amorphous SiO2 with 4.1 OH per nm², C atom (in C6H14NSi; bonded to 2 H, N and C; one of 2 alike) of the adsorbed product of the step O-H* + SiMe3(NC4H8) → O-SiMe2(NC4H8)* + CH4, coverage 0.69 per nm² | r²SCAN on r²SCAN+rVV10 geometries (remark: one small patch, and a learned potential made the glass; the surface is metastable, as it has a lower form; the product may have lower forms) | Bader effective charge of carbon in the ground state: 0.30 e | Bader charge of C with the core hole (hole charge included): -0.78 e | increase in the adsorbate's Bader electron population with the core hole (an overestimate of the charge transfer): 0.08 | spread of the C 1s initial-state shifts across like atoms (highest minus lowest): 0.13 eV
clean (111) surface of iridium, C atom (in C6H14NSi; bonded to 3 H and C; one of 4 alike) of reacted SiH3(NiPr2) (split into C6H14NSi (on Ir) and 3 × H (on Ir)), coverage 0.98 per nm² | r²SCAN on r²SCAN+rVV10 geometries (remark: other products may be lower; the hole is probably overscreened in this small cell; a charge-transfer final state, so the main line may lie higher) | Bader charge of C with the core hole (hole charge included): -1.11 e | increase in the adsorbate's Bader electron population with the core hole (an overestimate of the charge transfer): 0.42
α-Al₂O₃ (0001) (hydroxylated, bridging OH: 15.3 nm⁻²), C atom (in C2H6AlO3; bonded to 2 H, O and Al) of the adsorbed product of the step O-AlMe2* + O3 → O-AlMe(CH2-OOOH)* (earlier: AlMe3 monomer binds at O-H and loses Me as CH4), coverage 0.73 per nm² | r²SCAN on r²SCAN+rVV10 geometries (remark: the product may have lower forms) | Bader effective charge of carbon in the ground state: -0.12 e | Bader charge of C with the core hole (hole charge included): -0.78 e | increase in the adsorbate's Bader electron population with the core hole (an overestimate of the charge transfer): 0.12
hydroxylated monoclinic HfO2(-111), with 2.3 terminal OH and 2.3 bridging OH per nm², C atom (in C7H9Ru; bonded to 3 C and Ru) of the adsorbed product of the step O-H* + Ru(EtCp)(dmpd) → O-Ru(EtCp)* + Hdmpd (dmpd = 2,4-dimethylpentadienyl), coverage 0.76 per nm² | r²SCAN on r²SCAN+rVV10 geometries (remark: the product may have lower forms) | Bader effective charge of carbon in the ground state: -0.06 e | Bader charge of C with the core hole (hole charge included): -1.15 e | increase in the adsorbate's Bader electron population with the core hole (an overestimate of the charge transfer): 0.28
clean (110) surface of molybdenum, C atom (bonded to H, O and 2 C) of intact adsorbed iPrOH, coverage 0.89 per nm² | r²SCAN on r²SCAN+rVV10 geometries | Bader effective charge of carbon in the ground state: 0.38 e | Bader charge of C with the core hole (hole charge included): -0.67 e | increase in the adsorbate's Bader electron population with the core hole (an overestimate of the charge transfer): 0.53
4H-SiC, P dopant on a Si site (PSi), 4H polytype, charge +1, on the Si site with 4 C at 1.88 to 1.89 Å, atom: C with 1 P at 1.82 Å and 3 Si at 1.92 to 1.93 Å, 1.8 Å from the defect | DFT-r2SCAN | ground-state partial charge on carbon from Bader analysis: -2.47 e | change in C Bader charge relative to the perfect crystal: 0.26 e
p(2×2) asymmetric-dimer reconstruction of clean Si(100), C atom (bonded to 2 H, N and C) of intact adsorbed HNEtMe, coverage 0.85 per nm² | r²SCAN on r²SCAN+rVV10 geometries | Bader effective charge of carbon in the ground state: 0.30 e | Bader charge of C with the core hole (hole charge included): -0.79 e | increase in the adsorbate's Bader electron population with the core hole (an overestimate of the charge transfer): 0.18
(0001) face of beta-Si₃N₄ bearing 6.0 NH₂ and 6.0 NH species per square nanometre, C atom (in CH3O3S, which has no bond to the surface; bonded to 3 H and S) of reacted MeSO3H (split into CH3O3S (with no bond to the surface) and H (on N)), coverage 0.67 per nm² | r²SCAN on r²SCAN+rVV10 geometries (remark: other products may be lower) | Bader effective charge of carbon in the ground state: -0.18 e | Bader charge of C with the core hole (hole charge included): -1.17 e | increase in the adsorbate's Bader electron population with the core hole (an overestimate of the charge transfer): 0.07
Ru(0001) slab with an ordered (2×2) overlayer of O adatoms in threefold hcp positions (¼ monolayer), C atom (in C7H9Ru; bonded to H, 2 C and Ru; one of 4 alike) of the adsorbed product of the step Ru(EtCp)2 → Ru(EtCp)* + EtCp*, coverage 0.99 per nm² | r²SCAN on r²SCAN+rVV10 geometries (remark: the product may have lower forms) | Bader effective charge of carbon in the ground state: -0.11 e | Bader charge of C with the core hole (hole charge included): -1.21 e | increase in the adsorbate's Bader electron population with the core hole (an overestimate of the charge transfer): 0.85 | spread of the C 1s initial-state shifts across like atoms (highest minus lowest): 0.08 eV
clean (111) surface of rhodium, C atom (in CH3Zn; bonded to 3 H and Zn) of reacted ZnMe2 (split into CH3Zn (on Rh) and CH3 (on Rh)), coverage 1.01 per nm² | r²SCAN on r²SCAN+rVV10 geometries (remark: other products may be lower; a charge-transfer final state, so the main line may lie higher) | Bader charge of C with the core hole (hole charge included): -1.17 e | increase in the adsorbate's Bader electron population with the core hole (an overestimate of the charge transfer): 0.63
amorphous InGaZnO4 with 6.9 OH per nm², C atom (in C5H8InO3; bonded to H and 2 C) of the adsorbed product of the step O-In(acac)2* + H2O → O-In(OH)(acac)* + Hacac (earlier: In(acac)3 binds at O-H and loses acac as Hacac), coverage 0.86 per nm² | r²SCAN on r²SCAN+rVV10 geometries (remark: one small patch, and a learned potential made the glass; the surface is metastable, as it has a lower form; the product may have lower forms) | Bader effective charge of carbon in the ground state: 0.00 e | Bader charge of C with the core hole (hole charge included): -1.32 e | increase in the adsorbate's Bader electron population with the core hole (an overestimate of the charge transfer): 0.13
AlAs (space group F4̄3m, No. 216), C substituting for As at an intrinsic stacking fault (ISF) on (111), charge -1 | DFT-r2SCAN | Bader charge of C at the site nearest the fault plane: -2.93 e | d_min(C–X) at the site nearest the fault plane, X = any neighboring atom: 2.019 Å | Bader charge on C in the bulk-like region far from the fault: -2.92 e | distance between C and its closest neighboring atom, far from the fault: 2.019 Å
clean (0001) surface of cobalt, C atom (bonded to 3 H and O) of intact adsorbed MeOH, coverage 1.19 per nm² | r²SCAN on r²SCAN+rVV10 geometries | Bader effective charge of carbon in the ground state: 0.46 e | Bader charge of C with the core hole (hole charge included): -0.65 e | increase in the adsorbate's Bader electron population with the core hole (an overestimate of the charge transfer): 0.40
one carbon atom introduced into the amorphous Ru₅₀Ta₅₀ structure, in one cell, at the most stable site, with nearby atoms Ru 2.11, Ta 2.13, Ru 2.15, Ta 2.15, Ta 2.19, Ta 2.26 Å away | DFT-r2SCAN (remark: a learned potential made the glass) | AIM charge of C: -1.54 e | approximate partial molar volume of carbon (per atom): 3.9 Å3 | maximum host-atom displacement d_max (found for ruthenium): 0.18 Å
clean (110) surface of tungsten, C atom (bonded to 3 H and C, and to W of the surface; one of 2 alike) of intact adsorbed acetylacetone (enol), coverage 0.88 per nm² | r²SCAN on r²SCAN+rVV10 geometries | Bader effective charge of carbon in the ground state: -0.03 e | Bader charge of C with the core hole (hole charge included): -1.11 e | increase in the adsorbate's Bader electron population with the core hole (an overestimate of the charge transfer): 0.62 | spread of the C 1s initial-state shifts across like atoms (highest minus lowest): 0.24 eV
clean TiN(100) slab, C atom (bonded to 3 H and C) of intact adsorbed BuOH, coverage 0.86 per nm² | r²SCAN on r²SCAN+rVV10 geometries (remark: the hole is probably overscreened in this small cell) | Bader charge of C with the core hole (hole charge included): -1.17 e | increase in the adsorbate's Bader electron population with the core hole (an overestimate of the charge transfer): 0.57
gaseous pentamethylcyclopentadiene (C5Me5H), C atom (bonded to 3 H and C; C-C 1.53 Å), isolated molecule | r²SCAN on r²SCAN+rVV10 geometries | Bader effective charge of carbon in the ground state: 0.03 e | Bader charge of C with the core hole (hole charge included): -1.08 e
bare RuAl(110), C atom (in C12H13Ru; bonded to H, 2 C and Ru; one of 5 alike) of reacted (benzene)(1,3-cyclohexadiene)ruthenium (split into C12H13Ru (on Al and Ru) and H (on Ru)), coverage 1.00 per nm² | r²SCAN on r²SCAN+rVV10 geometries (remark: other products may be lower) | Bader effective charge of carbon in the ground state: -0.15 e | Bader charge of C with the core hole (hole charge included): -1.22 e | increase in the adsorbate's Bader electron population with the core hole (an overestimate of the charge transfer): 0.82 | spread of the C 1s initial-state shifts across like atoms (highest minus lowest): 0.18 eV
bare Cu(111), C atom (in C6H16NSi; bonded to H, N and 2 C; one of 2 alike) of reacted SiH3(NiPr2) (split into C6H16NSi (on Cu) and H (on Cu)), coverage 1.14 per nm² | r²SCAN on r²SCAN+rVV10 geometries (remark: other products may be lower; the hole is probably overscreened in this small cell; a charge-transfer final state, so the main line may lie higher) | Bader charge of C with the core hole (hole charge included): -0.69 e | increase in the adsorbate's Bader electron population with the core hole (an overestimate of the charge transfer): 0.56
gaseous (dimethylamino)silane (SiH3(NMe2)), C atom (bonded to 3 H and N; one of 2 alike), isolated molecule | r²SCAN on r²SCAN+rVV10 geometries | Bader effective charge of carbon in the ground state: 0.37 e | Bader charge of C with the core hole (hole charge included): -0.75 e